Simulation summary

crystal & case & theory & remark & log10 of the rate constant of desorption of the gaseous product in s⁻¹ (400 °C) & log10 of the reaction probability per collision (400 °C) \\
\hline
amorphous SiO2 with 4.1 OH per nm² & reaction O-H* + MoO2Cl2 → O-MoO2Cl* + HCl at a full inhibitor layer of butyl(dimethylamino)dimethylsilane (bound by SiMe2(nBu)(NMe2) + H* → SiC6H15* + C2H7N; 2.1 per nm²), less one molecule per cell,, 1.45 nm² cell, gas at 10 Pa & transition-state theory on r²SCAN+rVV10 & not checked against measurements; one patch of a glass that a learned potential made; the slab has a lower form; with estimated vibrations & 12.6 & -5.1 \\